* amorphous HfO2 film surface with an areal OH density of 6.7/nm², reaction [C6H4FN]H* + Hf(NMe2)4 → [C6H4FN]Hf(NMe2)3* + HNMe2 (Hf(NMe2)4 = tetrakis(dimethylamido)hafnium) at a full inhibitor layer of FC6H4NH2 (bound by FC6H4NH2 + OH* → C6H5NF* + H2O; 3.3 per nm²), A = 1.19 nm² per cell: ωB97M-V//r2SCAN+rVV10 (remark: not checked against measurements; one patch of a glass that a learned potential made; other bonds change too) final-state energy with products adsorbed, relative to reactants at infinite separation 0.11 eV, reaction energy from the separated reactants to the separated products 0.13 eV